clean Cu(111) surface, reaction Ru(tmm)(CO)3 → Ru(tmm)(CO)2* + CO* (Ru(tmm)(CO)3 = tricarbonyl(trimethylenemethane)ruthenium) at a full inhibitor layer of pivalic acid (bound by tBuCOOH → C5H9O2* + ½ H2; 3.4 per nm²), less one molecule per cell,, 1.48 nm² slab cell, gas phase at 10 Pa; transition-state theory on optB88-vdW//r2SCAN+rVV10 (remark: not checked against measurements; an unconfirmed saddle; the inhibitors move aside, over an unknown barrier; the product can fall back, so it assumes a further step that takes 1 s; with estimated vibrations); common logarithm of the net per-site reaction rate in s⁻¹ at 150 °C, competition from other reactions ignored: -4.3; common logarithm of the net per-site reaction rate in s⁻¹ at 250 °C, competition from other reactions ignored: -6.0; common logarithm of the net per-site reaction rate in s⁻¹ at 350 °C, competition from other reactions ignored: -7.1
amorphous HfO2 film surface with an areal OH density of 6.7/nm², reaction O-H* + HfCp(NMe2)3 → O-Hf(C5H5)(NMe2)2* + HNMe2 (HfCp(NMe2)3 = (cyclopentadienyl)tris(dimethylamido)hafnium) at a full inhibitor layer of aniline (bound by aniline + OH* → C6H6N* + H2O; 4.2 per nm²), less one molecule per cell,, 1.19 nm² slab cell, gas phase at 10 Pa; transition-state theory on HSE06-D3(BJ)//r2SCAN+rVV10 (remark: not checked against measurements; a surface atom is drawn up, over an unknown barrier; an unconfirmed saddle; one patch of a glass that a learned potential made; with estimated vibrations); common logarithm of the net per-site reaction rate in s⁻¹ at 150 °C, competition from other reactions ignored: -15.5; common logarithm of the net per-site reaction rate in s⁻¹ at 250 °C, competition from other reactions ignored: -13.5; common logarithm of the net per-site reaction rate in s⁻¹ at 350 °C, competition from other reactions ignored: -12.2
clean W(110) surface, reaction [C2H3O2]* + Hf(OiPr)4 → OiPr* + [C2H3O2]Hf(OiPr)3* (Hf(OiPr)4 = tetraisopropoxohafnium) at a full inhibitor layer of acetic acid (bound by AcOH → C2H3O2* + ½ H2; 7.4 per nm²), 1.48 nm² slab cell, gas phase at 10 Pa; transition-state theory on r2SCAN+rVV10 (remark: not checked against measurements; from a constrained structure, not a true saddle; the final products' energy is unknown; with estimated vibrations); common logarithm of the net per-site reaction rate in s⁻¹ at 150 °C, competition from other reactions ignored: -80.6; common logarithm of the net per-site reaction rate in s⁻¹ at 250 °C, competition from other reactions ignored: -66.3; common logarithm of the net per-site reaction rate in s⁻¹ at 350 °C, competition from other reactions ignored: -56.6
amorphous TiO2 film surface with an areal OH density of 4.1/nm², reaction MoO2Cl2 → MoO2Cl* + Cl*, 1.46 nm² slab cell, gas phase at 10 Pa; transition-state theory on r2SCAN+rVV10 (remark: this method missed its lab check on sticking probabilities; one patch of a glass that a learned potential made; the product can fall back, so it assumes a further step that takes 1 s; with estimated vibrations); common logarithm of the net per-site reaction rate in s⁻¹ at 150 °C, competition from other reactions ignored: -1.1; common logarithm of the net per-site reaction rate in s⁻¹ at 250 °C, competition from other reactions ignored: -2.9; common logarithm of the net per-site reaction rate in s⁻¹ at 350 °C, competition from other reactions ignored: -4.7; common logarithm of the net per-site reaction rate in s⁻¹ at 450 °C, competition from other reactions ignored: -5.9
bare Ru(0001), reaction [C5H14NSi]* + Ru(dmpd)2 → dmpd* + [C5H14NSi]Ru(dmpd)* (Ru(dmpd)2 = bis(2,4-dimethylpentadienyl)ruthenium) at a full inhibitor layer of (dimethylamino)trimethylsilane (bound by SiMe3(NMe2) → SiC5H14N* + ½ H2; 1.9 per nm²), 1.57 nm² cell, gas at 10 Pa; transition-state theory on r2SCAN+rVV10 (remark: not checked against measurements; from a constrained structure, not a true saddle; the final products' energy is unknown; with estimated vibrations); common logarithm of the net per-site reaction rate in s⁻¹ at 150 °C, competition from other reactions ignored: -38.1; common logarithm of the net per-site reaction rate in s⁻¹ at 250 °C, competition from other reactions ignored: -31.4; common logarithm of the net per-site reaction rate in s⁻¹ at 350 °C, competition from other reactions ignored: -26.7
amorphous SiO2 film surface with an areal OH density of 4.1/nm², reaction O-[C4H12NSi]* + MoOF4 → O-MoOF3* + [C4H12NSi]F at a full inhibitor layer of bis(dimethylamino)dimethylsilane (bound by SiMe2(NMe2)2 + H* → SiC4H12N* + C2H7N; 2.1 per nm²), 1.45 nm² slab cell, gas phase at 10 Pa; transition-state theory on optB88-vdW//r2SCAN+rVV10 (remark: not checked against measurements; one patch of a glass that a learned potential made; the slab has a lower form; with estimated vibrations); common logarithm of the net per-site reaction rate in s⁻¹ at 250 °C, competition from other reactions ignored: -10.0; common logarithm of the net per-site reaction rate in s⁻¹ at 400 °C, competition from other reactions ignored: -8.0; common logarithm of the net per-site reaction rate in s⁻¹ at 550 °C, competition from other reactions ignored: -6.7
amorphous Si3N4 with 4.3 NH2 and 4.3 NH per nm², reaction N-H* + HfCl4 → N-HfCl3* + HCl at a full inhibitor layer of CF3COOH (bound by CF3COOH + NH2* → C2O2F3* + NH3; 3.4 per nm²), less one molecule per cell,, 1.16 nm² cell, gas at 10 Pa; transition-state theory on ωB97M-V//r2SCAN+rVV10 (remark: not checked against measurements; its edge-sharing tetrahedra may be unusually reactive; one patch of a glass that a learned potential made; the slab has a lower form; with estimated vibrations); common logarithm of the net per-site reaction rate in s⁻¹ at 150 °C, competition from other reactions ignored: 1.0; common logarithm of the net per-site reaction rate in s⁻¹ at 250 °C, competition from other reactions ignored: 0.9; common logarithm of the net per-site reaction rate in s⁻¹ at 350 °C, competition from other reactions ignored: 0.6
Si(100) (2×1) reconstructed surface with every dimer atom capped by one Cl, reaction B2H6 → B2H5* + H* (opening one of the surface's Si-Si bonds), 1.18 nm² slab cell, gas phase at 10 Pa; transition-state theory on HSE06-D3(BJ)//r2SCAN+rVV10 (remark: r2SCAN+rVV10 missed its lab check on sticking probabilities; the product can fall back, so it assumes a further step that takes 1 s; with estimated vibrations); common logarithm of the net per-site reaction rate in s⁻¹ at 150 °C, competition from other reactions ignored: -25.8; common logarithm of the net per-site reaction rate in s⁻¹ at 250 °C, competition from other reactions ignored: -20.7; common logarithm of the net per-site reaction rate in s⁻¹ at 350 °C, competition from other reactions ignored: -18.7; common logarithm of the net per-site reaction rate in s⁻¹ at 450 °C, competition from other reactions ignored: -17.7
dimerized (100) face of Si0.5Ge0.5 (2×1 reconstruction, every dimer atom singly H-terminated), reaction SiH4 → SiH3* + H* (opening one of the surface's Si-Ge bonds), 1.22 nm² slab cell, gas phase at 10 Pa; transition-state theory on rev-vdW-DF2//r2SCAN+rVV10 (remark: this method missed its lab check on sticking probabilities; one random arrangement of the alloy; with estimated vibrations); common logarithm of the net per-site reaction rate in s⁻¹ at 150 °C, competition from other reactions ignored: -18.4; common logarithm of the net per-site reaction rate in s⁻¹ at 250 °C, competition from other reactions ignored: -14.3; common logarithm of the net per-site reaction rate in s⁻¹ at 350 °C, competition from other reactions ignored: -11.6; common logarithm of the net per-site reaction rate in s⁻¹ at 450 °C, competition from other reactions ignored: -10.0
clean (100) surface of TiN, reaction MoCl5 → MoCl4* + Cl* at a full inhibitor layer of trichloro(propyl)silane (bound by Si(nPr)Cl3 → SiC3H7Cl2* + Cl*; 1.7 per nm²), less one molecule per cell,, 1.78 nm² slab cell, gas phase at 10 Pa; transition-state theory on r2SCAN+rVV10 (remark: not checked against measurements; an unconfirmed saddle; its electronic state is in doubt; the product can fall back, so it assumes a further step that takes 1 s; with estimated vibrations); common logarithm of the net per-site reaction rate in s⁻¹ at 250 °C, competition from other reactions ignored: -0.7; common logarithm of the net per-site reaction rate in s⁻¹ at 400 °C, competition from other reactions ignored: -0.4; common logarithm of the net per-site reaction rate in s⁻¹ at 550 °C, competition from other reactions ignored: -0.2
4H-SiC(0001):H (one Si–H bond per topmost Si), reaction Si-H* + MoOCl4 → Si-(MoOCl4·H)*, 0.98 nm² slab cell, gas phase at 10 Pa; transition-state theory on HSE06-D3(BJ)//r2SCAN+rVV10 (remark: r2SCAN+rVV10 missed its lab check on sticking probabilities; an electron probably moves on adsorption; on the hexagonally stacked one of this polytype's two terraces; the product can fall back, so it assumes a further step that takes 1 s); common logarithm of the net per-site reaction rate in s⁻¹ at 150 °C, competition from other reactions ignored: -11.9; common logarithm of the net per-site reaction rate in s⁻¹ at 250 °C, competition from other reactions ignored: -9.8; common logarithm of the net per-site reaction rate in s⁻¹ at 350 °C, competition from other reactions ignored: -8.4; common logarithm of the net per-site reaction rate in s⁻¹ at 450 °C, competition from other reactions ignored: -8.3
amorphous Al2O3 film surface with an areal OH density of 7.2/nm², reaction [C5H7O2]* + Mo(PhEt)2 → [C5H7O2]Mo(PhEt)* + PhEt (Mo(PhEt)2 = bis(ethylbenzene)molybdenum) at a full inhibitor layer of acetylacetone (enol) (bound by Hacac + OH* → C5H7O2* + H2O; 3.6 per nm²), less one molecule per cell,, 1.11 nm² slab cell, gas phase at 10 Pa; transition-state theory on r2SCAN+rVV10 (remark: not checked against measurements; a lower path may exist; crowded by its periodic images; from a constrained structure, not a true saddle; one patch of a glass that a learned potential made; the slab has a lower form; with estimated vibrations); common logarithm of the net per-site reaction rate in s⁻¹ at 150 °C, competition from other reactions ignored: -29.5; common logarithm of the net per-site reaction rate in s⁻¹ at 250 °C, competition from other reactions ignored: -24.3; common logarithm of the net per-site reaction rate in s⁻¹ at 350 °C, competition from other reactions ignored: -20.8
clean Mo(110) surface, reaction MoO2(acac)2 → MoO(acac)2* + O* (MoO2(acac)2 = bis(acetylacetonato)dioxomolybdenum) at a full inhibitor layer of butanethiol (bound by BuSH → C4H9S* + ½ H2; 5.9 per nm²), 1.54 nm² slab cell, gas phase at 10 Pa; transition-state theory on optB88-vdW//r2SCAN+rVV10 (remark: not checked against measurements; from a constrained structure, not a true saddle; the final products' energy is unknown; with estimated vibrations); common logarithm of the net per-site reaction rate in s⁻¹ at 150 °C, competition from other reactions ignored: -60.9; common logarithm of the net per-site reaction rate in s⁻¹ at 250 °C, competition from other reactions ignored: -50.3; common logarithm of the net per-site reaction rate in s⁻¹ at 350 °C, competition from other reactions ignored: -43.1
amorphous Ta2O5 film surface with an areal OH density of 4.7/nm², reaction Ru(PhEt)(Et-chd) → RuC8H12* + C8H10* (Ru(PhEt)(Et-chd) = (1-ethyl-1,4-cyclohexadiene)(ethylbenzene)ruthenium), 1.27 nm² slab cell, gas phase at 10 Pa; transition-state theory on r2SCAN+rVV10 (remark: this method missed its lab check on sticking probabilities; a by-product's leaving isn't counted; a lower path may exist; crowded by its periodic images; one patch of a glass that a learned potential made; the product can fall back, so it assumes a further step that takes 1 s; the saddle may be that of another motion; the slab has a lower form; with estimated vibrations); common logarithm of the net per-site reaction rate in s⁻¹ at 150 °C, competition from other reactions ignored: -14.2; common logarithm of the net per-site reaction rate in s⁻¹ at 250 °C, competition from other reactions ignored: -13.2; common logarithm of the net per-site reaction rate in s⁻¹ at 350 °C, competition from other reactions ignored: -13.6; common logarithm of the net per-site reaction rate in s⁻¹ at 450 °C, competition from other reactions ignored: -13.9
hydroxylated monoclinic ZrO2(-111), with 4.5 bridging OH per nm², reaction O-H* + Ru(chd)(CO)3 → O-Ru(CO)3(chd·H)* (Ru(chd)(CO)3 = tricarbonyl(1,3-cyclohexadiene)ruthenium), 1.33 nm² cell, gas at 10 Pa; transition-state theory on HSE06-D3(BJ)//r2SCAN+rVV10 (remark: r2SCAN+rVV10 missed its lab check on sticking probabilities; a lower path may exist; the product can fall back, so it assumes a further step that takes 1 s; with estimated vibrations); common logarithm of the net per-site reaction rate in s⁻¹ at 150 °C, competition from other reactions ignored: -17.7; common logarithm of the net per-site reaction rate in s⁻¹ at 250 °C, competition from other reactions ignored: -14.9; common logarithm of the net per-site reaction rate in s⁻¹ at 350 °C, competition from other reactions ignored: -13.5; common logarithm of the net per-site reaction rate in s⁻¹ at 450 °C, competition from other reactions ignored: -13.7
Ge(100) (2×1) reconstructed surface with every dimer atom capped by one H, reaction Ge-H* + GeH4 → Ge-GeH3* + H2, 1.28 nm² slab cell, gas phase at 10 Pa; transition-state theory on ωB97M-V//r2SCAN+rVV10 (remark: r2SCAN+rVV10 missed its lab check on sticking probabilities; other bonds change too); common logarithm of the net per-site reaction rate in s⁻¹ at 150 °C, competition from other reactions ignored: -22.5; common logarithm of the net per-site reaction rate in s⁻¹ at 250 °C, competition from other reactions ignored: -17.7; common logarithm of the net per-site reaction rate in s⁻¹ at 350 °C, competition from other reactions ignored: -14.5; common logarithm of the net per-site reaction rate in s⁻¹ at 450 °C, competition from other reactions ignored: -12.1